First-principles data

Task: estimate the r²SCAN result for Mn1 Sc1 Si1 [P4/nmm].
Answer: elastic constant C13 64.64 GPa, elastic constant C33 210.2 GPa, elastic constant C44 77.43 GPa, maximum local spin moment 2.590 μ_B, Poisson's ratio νH in the Hill approximation 0.228 and longitudinal sound velocity vl (polycrystalline) 7.069 km s⁻¹